DFT results

crystal  symmetry  system  method  remark  result
HgCdSeS  R3m  (10-14) surface  r2SCAN+rVV10  -  surface energy 0.45 J/m²
CaIrO3  Cmcm  -  r2SCAN  -  density 8.24 g/cm³; energy above competing phases -2 meV/atom; cohesive energy 5.45 eV/atom
Cd4Nb2O9  P-3c1  -  r2SCAN  -  net magnetic moment 0.00 μB per atom
AuCdMgI5  C2/m  -  r2SCANh  -  calculated least direct gap 2.81 eV; density 5.25 g/cm³; energy above competing phases 31 meV/atom
HfMnIr2  Fm-3m  double counting: fixed, kelvin: 600  r2SCAN+DMFT at 600 K with a fixed double counting  -  magnetic ions' share of the states at the poorer edge of the gap by DMFT, taken as 0 if there is no gap or a wide band sets it 0.00 %
(10-10) Zn3Ni2Y surface  P6/mmm  -  RPBE  relaxed again to a volume 9% larger than its try's  adsorption energy of N by RPBE -1.27 eV
CdCa7O8  Fm-3m  -  r2SCAN  -  bulk modulus 120 GPa
Ba3(AsO4)2  R-3m  -  G₀W₀@r2SCAN  -  calculated band gap by G0W0 7.33 eV
Li5BiMgSn5O16  C2221  -  r2SCAN  -  bulk modulus 91 GPa
(101) MgLa2O2Se2 surface  P42/nmc  -  r2SCAN+rVV10  -  surface energy 1.01 J/m²
(103) Th2MnN3 surface  Immm  -  r2SCAN+rVV10  -  surface energy 1.58 J/m²
AlRuCoSi  Pmmm  -  r2SCAN  -  volume 11.9 Å³ per atom
GaSiAsO6  P312  (10-11) surface  r2SCAN  may be polar  surface energy 1.29 J/m²
Pb2BaO3  P-3  -  HSE06  -  calculated least direct gap 3.03 eV
VRu3Ir3  P63/m  -  r2SCAN  -  net magnetic moment 0.00 μB per atom
Mg3NF3  Pm-3m  -  HSE06  -  calculated least direct gap 5.41 eV